Computed values

- gas-phase reaction Ru(dmbd)(CO)2 + Si(NH2)4 → RuH(NHSi(NH2)3)(dmbd)(CO)2, second reactant: a molecular model of an amino group; surface modeled: silicon nitride; dmbd: 2,3-dimethylbutadiene: ωB97X-D3(BJ) (remark: the pair has a much lower bound form, so the molecule may stay on the site instead; the new group bends back onto the metal, which a surface may not allow; the path may end in a higher isomer of the product) entropy change of the reaction at 298 K and 1 bar -189.0 J/(mol K), change in zero-point energy on reaction 1.2 kJ mol⁻¹
- the reaction SiClI2* → SiI2* + Cl* on Si-terminated NbSi2(10-12): rev-vdW-DF2 (remark: this method missed its lab check) activation energy (Ea) relative to the adsorbed reactant state 0.34 eV
- amorphous SiO₂ with 4.1 OH/nm², reaction [C4H10O2Si]H* + HfCl4 → [C4H10O2Si]HfCl3* + HCl at a full inhibitor layer of butyltrihydroxysilane (bound by Si(nBu)(OH)3 + H* → SiC4H11O2* + H2O; 2.8 per nm²), less one molecule per cell,, surface cell area 1.45 nm²: ωB97M-V//r2SCAN+rVV10 (remark: not checked against measurements; one patch of a glass that a learned potential made; the slab has a lower form) saddle-point energy relative to the isolated reactants -0.97 eV, activation energy Ea referenced to the adsorbed state 0.79 eV, energy change of reaction from isolated reactants to adsorbed products -1.17 eV, reaction energy between isolated reactants and isolated products -0.81 eV
- reaction 3 Rh(Me-amd)(CO)2(g) + 4 SiH3CH3(g) → Rh3Si4(s) + 3 HMe-amd(g) + 2 C2H4(g) + 6 CO(g) + 13/2 H2(g), HMe-amd: N,N'-dimethylacetamidine, Me-amd: N,N'-dimethylacetamidinate: r2SCAN+rVV10//rev-vdW-DF2 (remark: this method missed its lab check, putting depositions too far uphill) ΔE_rxn (electronic) 1.03 eV, reaction Gibbs energy at 200 °C with all gaseous species at partial pressures of 1 bar -5.58 eV, reaction Gibbs energy at 300 °C with all gaseous species at partial pressures of 1 bar -6.83 eV, reaction Gibbs energy at 400 °C with all gaseous species at partial pressures of 1 bar -8.07 eV
- the second intermediate in the aqueous cleavage of the Si-O bond of Si(OH)3-OSiH3 (a cluster model of SiO2) by HF, 2 further explicit waters, etchant at 1 mol/L, associative path; at this point: adduct: ωB97M-V/SMD//B3LYP-D4 Si–O(leaving group) Wiberg bond index 0.38, q_IAO(central Si) 1.93 e, IAO partial charge of the leaving oxygen atom -0.85 e, Si-F Wiberg bond order (new bond) 0.52
- LiSnS2 (space group R-3m), r2SCAN structure: r2SCAN (remark: the lattice has imaginary phonons at 295 K in one or more functionals) ρλ along the a axis at constant λ 19.1 ×10⁻¹⁶ Ω m², c-axis ρ₀λ figure of merit in the constant-mean-free-path approximation 23.7 ×10⁻¹⁶ Ω m², resistivity times electron mean free path (same λ for all states, from the directional mean of the conductivity) 20.4 ×10⁻¹⁶ Ω m²
- TiN (space group Fm-3m), free-standing 0.48 nm diameter [111] nanowire, 14 atoms per repeat, as Ti7N7: RPBE on rescaled r2SCAN geometries N(EF) 0.523 states/(eV atom)
- the reaction Mo((CH3)3CN)Cl2* → MoCl2* + (CH3)3CN* on Mo(110): r2SCAN+rVV10//rev-vdW-DF2 (remark: the same calculation in rev-vdW-DF2 missed its lab check; a bond is so stretched that an adsorbate may be little more than its pieces) activation energy (Ea) relative to the adsorbed reactant state 0.62 eV
- a-InGaZnO₄ model prepared by cooling at 270 K/ps, O atom (bonded to 1 Ga and 2 Zn; 3.35 Å from the defect) at an O vacancy (charge +2; the missing O was bonded to 2 In and 1 Ga; nearest metals Ga at 2.1 Å, In at 2.4 Å, In at 2.8 Å, Ga at 3.5 Å and In at 3.8 Å): LAK on r2SCAN geometries (remark: such values missed their lab check; a learned potential made the glass; includes a lasting rearrangement of the glass; the sign means little, as η is near 1) ¹⁷O NMR quadrupolar coupling parameter C_Q -4.87 MHz
- β-Ga₂O₃ (space group C2/m) doped with 6.3×10²⁰ cm⁻³ H substituting for 1.11% of the O, neutral impurity under periodic boundary conditions, site surrounded by 3 Ga (1 being tetrahedral), site-symmetry group m (Cs), cell held at the undoped r2SCAN lattice, without spin-orbit coupling: TASK on r2SCAN geometries (remark: not checked against measurements; another form is close in energy, and other methods may prefer it) Fermi level position above the CBM (pristine host, same electron density, compensating jellium) 0.776 eV
- H-covered Si(001)-2×1, strained by +1.5% in its plane, neutral C atom on Si's site, 2.44 nm² cell: RPBE//r2SCAN+rVV10 (remark: r2SCAN+rVV10 missed its lab check) segregation energy from the ninth to the top atomic layer, negative if favourable -1.04 eV, ΔE_seg (L9 → L2), <0 favourable -0.46 eV, segregation energy from the ninth to the third atomic layer (between the dimer rows), negative if favourable 0.44 eV, E(layer 3, under a dimer row) − E(layer 9) -0.60 eV, ΔE_seg (L9 → L4, trough site between dimer rows), <0 favourable 0.28 eV, ΔE(9→4) under a dimer row, negative when favorable -0.42 eV
- gas-phase ion-pair formation e⁻ + Me2O → OCH3⁺ (rearranged) + CH3⁻ + e⁻, parent molecule: dimethyl ether: B2GP-PLYP-D3(BJ)//ωB97X-D3(BJ) (remark: not checked against measurements) 0 K thermochemical threshold energy 10.66 eV
- gaseous N,N'-di-tert-butylacetamidine (HtBu-amd), C atom (bonded to 3 H and C; C-C 1.52 Å), free molecule: HSE06 ΔSCF on r2SCAN+rVV10 geometries carbon 1s ionisation energy referred to the vacuum level and calibrated against one measured line 290.64 eV, XPS chemical shift of C 1s vs. C bonded to 4 H in CH₄(g) -0.20 eV
- gas-phase dissociative electron attachment e⁻ + MoMeF4 → MoMeF3 + F⁻: CCSD(T)//ωB97X-D3(BJ) (remark: not checked against measurements) 0 K thermochemical threshold energy 0.76 eV
- B atom adsorbed on the Pt(111) surface: rev-vdW-DF2 net Bader charge of the adsorbate 0.73 e, adsorption-induced work function shift Δφ for a surface area of 1.29 nm² per adsorbate -0.04 eV, highest-frequency harmonic mode of the adsorbate 538 cm⁻¹
- hydroxylated monoclinic HfO₂(1̄11) with terminal and bridging OH densities of 2.3 and 2.3 nm⁻² respectively, band of the bend of OH bonded to two Hf (the highest in wavenumber of 3 such; one mode per cell) at the reacting site before the step O-HfCl3* + H2O → O-HfCl2(OH)* + HCl (earlier: HfCl4 binds at O-H and loses Cl as HCl), 1.3 nm² surface cell: rev-vdW-DF2 (remark: not checked against measurements) out-of-plane IR intensity per cell 64 km/mol